First-principles data

Task: estimate the PBE+U result for Ni2NF (No. 160).
Answer: magnetic moment per atom 0.8 μB/atom

Task: estimate the LDA result for AlRu2Mn (No. 139) ((001)-plane biaxial strain: -3%, cell clamped out of plane).
Answer: magnetic moment per atom 0.0 μB/atom

Task: estimate the PBE result for FePtPdNi (Pmmm) (-3.6% biaxial strain in the (001) plane).
Answer: magnetic moment per atom 1.2 μB/atom

Task: estimate the r²SCAN+rVV10 result for Ni2Pt (No. 71).
Answer: magnetic moment per atom 0.7 μB/atom

Q: What does AM05 give for Cu2ZnSnO4 (P-3m1) (+1.5% biaxial strain in the (0001) plane)?
A: The magnetic moment per atom is 0.0 μB/atom.

Q: What does LAK give for Ru2LaKO6 (No. 121) ((001)-plane biaxial strain: +1.5%, cell clamped out of plane)?
A: The magnetic moment per atom is 0.4 μB/atom.

Q: What does LDA give for high-temperature hexagonal CsCuCl3 (P63/mmc)?
A: The magnetic moment per atom is 0.0 μB/atom.

Q: What does PBE give for MnMg4Ca (No. 187)?
A: The magnetic moment per atom is 0.6 μB/atom.